[binary-encounter-Bethe (BEB) theory on G0W0 levels//ωB97X-D3(BJ)] gaseous In(hmds), name: (bis(trimethylsilyl)amido)indium (remark: not checked against measurements): total electron-impact ionization cross section at 10 eV = 0.607 Å², total electron-impact ionization cross section at 12 eV = 2.01 Å², total electron-impact ionization cross section at 15 eV = 5.75 Å², total electron-impact ionization cross section at 20 eV = 13.7 Å², total electron-impact ionization cross section at 30 eV = 24.2 Å², total electron-impact ionization cross section at 50 eV = 32.2 Å²
[DFT (r2SCAN)] GaP (F-43m) with a substitutional tellurium concentration of 1.5×10²¹ cm⁻³ (6.25% of the phosphorus sublattice), host at its undoped r2SCAN lattice constants, with an ordered array of neutral impurities (remark: not checked against measurements; rough, as the carriers share unlike valleys): mean linear lattice strain if the cell were freed = 0.749 %, linear lattice strain per dopant density = 4.86 Å³, calculated change in the band gap from the dopants' lattice strain alone = 0.038 eV
[DD-PBE0 on HSE06 geometries] HfZrO4 in Pc, Ta on Hf's site next to interstitial H, polar orthorhombic phase, Hf and Zr in alternate (001) planes, charge +1, spin 1/2, about C1 symmetry, nucleus: H with 1 O at 0.98 Å, 1 Zr at 2.42 Å and 1 Hf at 2.44 Å, part of the defect, 2.74 Å from the atom with the most spin (remark: this charge is never the stable one): isotropic ¹H hyperfine coupling a = 2.66 MHz, axial ¹H hyperfine coupling b (A∥ = a + 2b) = 4.73 MHz, net spin on the atom (in its Voronoi cell) = 0.021 electrons
[RPBE on r²SCAN geometries] ZrB2 in #191, vacancy-assisted palladium migration, substitutional on the Zr site, paired with V_Zr (remark: the same calculation in r2SCAN missed its lab check; may not be converged with the cell's size): activation energy of diffusion at a fixed vacancy concentration = 4.10 eV
[r²SCAN+rVV10//rev-vdW-DF2] elementary step RuCl4* + H* → RuCl3* + HCl* on Al/Ru-terminated RuAl(110) (remark: this method puts whole depositions too far uphill; the slab's lower magnetic state isn't used): reaction energy (each species adsorbed separately) = 2.15 eV
[DFT (PBEsol)] α-cristobalite SiO2(101) with 4.9 single silanols per nm², band of the Si-C stretch of CH3 bonded to Si (mixed with the skeletal bend at Si bonded to C, two N and O; one mode per cell) at the reacting site after the step O-H* + SiMe2(NMe2)2 → O-SiMe(NMe2)2* + CH4, 1.6 nm² cell (remark: not checked against measurements; the product may have lower forms): infrared intensity (per cell, field normal to the surface) = 3.2 km/mol
[harmonic transition-state theory on RPBE//rev-vdW-DF2] the reaction Hf(HBr)(NH2)Br3* → Hf(NH2)Br3* + HBr* on Hf/N-terminated HfN(100) (remark: freeing the products takes more than this barrier; a reactant or product has no intact minimum): log10 of the forward rate constant in s⁻¹ (200 °C) = 12.3, log10 of the forward rate constant in s⁻¹ (300 °C) = 12.3, log10 of the forward rate constant in s⁻¹ (400 °C) = 12.3
[RPBE//r²SCAN+rVV10] BaF2(111), reaction Ba* + 2 F* + 2 HCl(g) → Ba vacancy + BaCl2(g) + 2 HF(g) at a top Ba atom (originally bonded to 7 F), 1.48 nm² cell (remark: r2SCAN+rVV10 missed its lab check on which materials etch): overall reaction energy per atom removed = 3.95 eV
[HSE06 ΔSCF on r²SCAN+rVV10 geometries] pristine monoclinic HfO2(-111), O atom (bonded to C, and to Hf of the surface; O-C 1.19 Å, O-surface Hf 2.32 Å) of intact adsorbed CoCp(CO)2, at a coverage of 0.76/nm² (remark: its lab check passed, but had no case like this): core-level O 1s binding energy (from the vacuum level of the adsorbate-free surface, calibrated to one measured line) = 538.17 eV, core-level O 1s binding-energy shift (relative to the substrate's own line) = 2.69 eV
[LAK on r²SCAN geometries] amorphous InGaZnO_x (In/Ga/Zn molar ratio 3/2/1), O atom (bonded to 2 In, 1 Ga and 1 Zn at 1.85 to 2.43 Å), quenched sample no. 8, free of defects (remark: such values missed their lab check; a learned potential made the glass): quadrupole coupling C_Q of ¹⁷O = -3.08 MHz
[RPBE on r²SCAN geometries] Ti2N in #136, vacancy-assisted scandium migration, substitutional on the Ti site, paired with V_Ti (remark: not checked against measurements; activation energies built on it missed their lab check): migration barrier (in all three dimensions) = 2.23 eV, top of the highest hop in which the guest moves (above the lowest guest-vacancy pair) = 1.58 eV
[r²SCAN+rVV10] an antiparallel bilayer of MgBr2 on ZrSe2 midway between AbC AcB and AbC BaC stacking, sites lettered from the bottom, anions in capitals, strained to a common lattice (remark: not checked against measurements): energy relative to AbC AcB stacking = 15.73 meV per unit cell, interlayer spacing between the facing atomic planes = 3.350 Å, electrostatic potential step (vacuum above minus below) = 103.5 mV
[DFT (r2SCAN)] In-Ga-O in the amorphous phase (In:Ga at. ratio 1:2), Ga atom (bonded to 4 O; 3.26 Å from the defect) at an O vacancy with two H 3.5 and 4.1 Å away (charge 0; as two H on metals; the missing O was bonded to 1 In and 2 Ga; the metals nearest to the vacant site are Ga at 2.0 Å, In at 2.0 Å, Ga at 2.3 Å, In at 3.0 Å and In at 3.5 Å) (remark: such values missed their lab check; a learned potential made the glass): quadrupole coupling C_Q of ⁷¹Ga = -11.2 MHz, field-gradient asymmetry η = 0.68
[HSE06 ΔSCF on r²SCAN geometries] diamond cubic Si, nickel–indium defect pair (Ni_{i}–In_{Si}), charge -1, atom: Ni with 6 Si at 2.32 to 2.37 Å and 1 In at 3.07 Å, part of the defect (remark: such values missed their lab check, which had only other elements; one k-point can split like atoms by about 0.3 eV): core-level Ni 2p binding-energy shift (relative to interstitial Ni at charge 0) = -0.42 eV
[DFT (r2SCAN)] zinc-blende AlAs, vacancy–carbon defect pair (V_{As}–C_{As}), charge +2, Cs symmetry, atom: the defect's C, with 4 Al as neighbours (remark: the structure may be metastable in r2SCAN): single-atom (Einstein) wavenumber (stiffest axis, with all other atoms held) = 638 cm-1, single-atom (Einstein) wavenumber (middle axis, with all other atoms held) = 573 cm-1, single-atom (Einstein) wavenumber (softest axis, with all other atoms held) = 526 cm-1
[rev-vdW-DF2] Ti(cyclo[CCHCHCHCH])Cp adsorbed on Si/Ti-terminated Ti5Si3(0001) (remark: this method missed its lab check; the program warned about an electronic state; an adsorbate's ring lies on the surface, and has nearly left its metal): formation energy (against Ti(s), CH4(g) and H2(g)) = 7.32 eV
[LAK on r²SCAN geometries] amorphous InGaZnO_x (In/Ga/Zn molar ratio 1/3/6), Ga atom (bonded to 4 O at 1.85 to 1.92 Å), quenched sample no. 6, free of defects (remark: such values missed their lab check; a learned potential made the glass): quadrupole coupling C_Q of ⁷¹Ga = 21.9 MHz
[r²SCAN+rVV10//rev-vdW-DF2] AlH2(dmap) adsorbed on Ni(111), dmap: 1-dimethylamino-2-propoxide (remark: the same calculation in rev-vdW-DF2 missed its lab check on binding energies; some starts fell apart, so it may be short-lived): harmonic free energy of adsorption at 10 Pa (200 °C) = -1.39 eV, harmonic free energy of adsorption at 10 Pa (300 °C) = -1.11 eV, harmonic free energy of adsorption at 10 Pa (400 °C) = -0.84 eV
[LAK on r²SCAN geometries] amorphous InGaZnO_x (In/Ga/Zn molar ratio 2/1/3), In atom (bonded to 5 O at 2.05 to 2.27 Å), quenched sample no. 3, free of defects (remark: such values missed their lab check, which had only other elements; a learned potential made the glass): quadrupole coupling C_Q of ¹¹⁵In = -138 MHz
[hybrid DFT (HSE06)] zinc-blende GaP, lead replacing gallium, atoms exchanged with reservoirs of the pure elements (remark: not checked against measurements): formation energy with Fermi level in mid gap = 2.36 eV, most stable charge with Fermi level in mid gap = 1 e, formation energy with Fermi level at valence band top (charge +1) = 1.23 eV, formation energy with Fermi level at valence band top (charge 0) = 2.90 eV, formation energy with Fermi level at valence band top (charge -1) = 4.86 eV
[r²SCAN on r²SCAN+rVV10 geometries] hydroxylated wurtzite ZnO(0001), with 5.6 bridging OH per nm², C atom (bonded to O and 2 C) of intact adsorbed hexafluoroacetylacetone (enol), coverage 0.92 per nm² (remark: the slab has an unscreened polarization field; a bond of the surface opens): Bader charge of C (ground state) = 0.55 e, Bader charge of C (with the core hole, counting its charge) = -0.47 e, adsorbate's gain of Bader electrons with the core hole (which overstates the charge transfer) = 0.25
[PBE0-D3(BJ)//ωB97X-D3(BJ)] homogeneous gas-phase protolytic reaction between Pt(CH3)2(CO)2 and HCOOH producing Pt(HCOO)(CH3)(CO)2 and CH4 (remark: the same calculation in ωB97M-V missed its lab check on activation energies): activation enthalpy at 298 K (from separated reactants, singlet path) = 101.6 kJ/mol
[hybrid DFT (HSE06)] hexagonal La2O3 in #164, germanium–fluorine defect pair (Ge_{La}–F_{O}), charge +1, spin 1/2, on the O site with 6 La at a mean 2.73 Å, about Cs symmetry, nucleus: O with 1 Ge at 1.93 Å and 3 La at 2.50 to 2.58 Å, 1.93 Å from the atom with the most spin (remark: this charge is never the stable one): principal ¹⁷O hyperfine value (smallest in size) = -82.7 MHz, principal ¹⁷O hyperfine value (middle in size) = -83.2 MHz, principal ¹⁷O hyperfine value (largest in size) = -143 MHz, core-polarization part of the isotropic ¹⁷O hyperfine coupling = 15.8 MHz
[r²SCAN+rVV10] Hf0.5Zr0.5O2:(Al,H) in the polar Pca2₁ phase, 6.25% cation-site Al and 3.12% anion-site H, fully relaxed, single Hf15Zr15Al2O62H2 SQS: mean Bader charge of Al = 2.59 e, mean Bader charge of Hf = 2.72 e, mean Bader charge of Zr = 2.68 e, mean Bader charge of O = -1.37 e, mean Bader charge of H = -0.63 e
[RPBE on rescaled rev-vdW-DF2 geometries] single H-for-Mo substitution in the uppermost atomic plane of Mo(100), H sitting off-center within the vacancy, E_f of the vacancy included (remark: the same calculation in rev-vdW-DF2 missed its lab check on pure metals; metastable, as the impurity lies lower away from the site): substitution energy (H taken from gaseous ½ H2, Mo returned to solid Mo) = 0.01 eV, segregation energy (from the like site 4.6 Å deep, negative if this site is favored) = -2.91 eV
[RPBE//rev-vdW-DF2] AlH3(N(CH3)3) adsorbed on Al-terminated NiAl(100) (remark: the same calculation in rev-vdW-DF2 missed its lab check on binding energies): harmonic free energy of adsorption at 10 Pa (200 °C) = -0.55 eV, harmonic free energy of adsorption at 10 Pa (300 °C) = -0.27 eV, harmonic free energy of adsorption at 10 Pa (400 °C) = 0.00 eV
[PBEsol ΔSCF on r²SCAN+rVV10 geometries] hydroxylated monoclinic ZrO2(-111) surface (4.5 bridging OH/nm²), surface O atom (bonded to 2 Zr; 0.4 Å below the adsorbate-free surface's top heavy atom) beside the adsorbed product of the step O-H* + (O)2Zr(C5H5)(NMe2)* → (O)3Zr(C5H5)* + HNMe2 (earlier: ZrCp(NMe2)3 binds at O-H and loses NMe2 as HNMe2, then the grafted group loses NMe2 as HNMe2 to another O-H), at a coverage of 0.75/nm² (remark: its lab check passed, but had no case like this; the product may have lower forms): core-level O 1s binding energy (from the vacuum level of the adsorbate-free surface, calibrated to one measured line) = 533.87 eV, core-level O 1s binding-energy shift (relative to the substrate's own line) = -0.96 eV
[HISS] tetragonal SrTiO3 in I4/mcm, Ir on Ti's site, net spin 1 μB at charge 0 and 0 μB at charge -1 (remark: depends on the cell's size; may include a distortion of the host itself; such values missed their lab check): emission width at 0 K (electron capture at charge 0) = 0.52 eV, emission width at 0 K (hole capture at charge -1) = 0.53 eV
[ωB97M-V//ωB97X-D3(BJ)] gaseous PdCl(cod), name: chloro(1,5-cyclooctadiene)palladium (remark: not checked against measurements): adiabatic ionization energy = 7.16 eV
[ωB97M-V/SMD//B3LYP-D4] Si–N bond rupture upon HF attack on the silicon nitride model compound SiF3-N(SiH3)2 in aqueous media, 4 added explicit waters, c(etchant) = 1 mol/L, along the associative path (remark: this method missed its lab check): Gibbs energy of the fourth transition state relative to the separated reactants (Si-N breaks, 25 °C) = -18.7 kJ/mol, Gibbs energy of the product complex relative to the separated reactants (25 °C) = -29.2 kJ/mol
[transition-state theory on rev-vdW-DF2//r²SCAN+rVV10] bare GaN(10-10) slab with one Sc replacing the nearest like top-layer atom that is not bonded to the active site, reaction Ga(CH3)3(g) → Ga(CH3)2* + CH3* (dissociative adsorption; Ga(CH3)2 goes to the N atom and CH3 to the Ga atom) at two bonded surface atoms (bare Ga and bare N), in-plane supercell area 1.32 nm² (remark: r2SCAN+rVV10 missed its lab check on barriers): log10 of the rate constant of crossing the barrier in s⁻¹ (from the adsorbed state, 700 °C) = 12.0, log10 of the rate constant of crossing the barrier in s⁻¹ (from the adsorbed state, 900 °C) = 12.1, log10 of the rate constant of crossing the barrier in s⁻¹ (from the adsorbed state, 1100 °C) = 12.2
[RPBE on r²SCAN geometries] IrO2 in #136, antimony in an interstitial position (remark: not checked against measurements; it pushes an atom of Ir off its site): solution energy (against bulk Sb) = 5.24 eV